{"compound": "indium gallium selenide InGaSe₂", "space_group": "C2/m", "method": "SCAN+rVV10", "remark": "doubtful: it includes the strain energy of another functional's geometry", "ΔHf [eV atom⁻¹]": -0.59}
{"compound": "Ta2RhAl3", "space_group": "P63/mmc", "method": "DFT-PBEsol", "average DOS within approximately ±0.4 eV of the Fermi level [states/eV per atom]": 0.593}
{"compound": "Hf2PtS4Se2", "space_group": "P3m1", "system": "neutral S vacancy (site 4 of 4), 36-atom cell, from the pure elements", "method": "vdW-DF2", "remark": "doubtful: it includes the strain energy of another functional's geometry", "formation enthalpy [eV]": 4.27}
{"compound": "titanium silicide Ti₂Si₃", "space_group": "P6₃/mmc", "system": "point defect Mn_Ti, 1 of 16 replaced", "method": "DFT-PBEsol", "average DOS within approximately ±0.4 eV of the Fermi level [states/eV per atom]": 0.570, "spin polarisation in the vicinity of the Fermi level [%]": 0.34, "total magnetization of the cell [Bohr magnetons]": 1.979, "maximum atom-resolved spin moment [Bohr magnetons]": 1.732}
{"compound": "scandium selenide ScSe₂", "system": "two-dimensional (2D) nanosheet", "method": "SOGGA", "ionization potential (IP) [eV]": 6.00}
{"compound": "Sr₅Ca₂ intermetallic", "space_group": "C2/m", "system": "(110) surface plane, d_slab = 10.6 Å", "method": "rev-vdW-DF2", "average DOS within approximately ±0.2 eV of the Fermi level [states/eV per atom]": 1.326}
{"compound": "Cd₆SSe₅(10-10) surface", "space_group": "P31m", "system": "d_slab = 19.2 Å", "method": "HSE12s", "theoretical energy gap [eV]": 2.07}
{"compound": "Ta₄Pt intermetallic", "space_group": "I4/m", "system": "(100) surface plane, d_slab = 7.1 Å", "method": "r2SCAN+D3(BJ)+SOC", "average DOS within approximately ±0.2 eV of the Fermi level [states/eV per atom]": 0.812}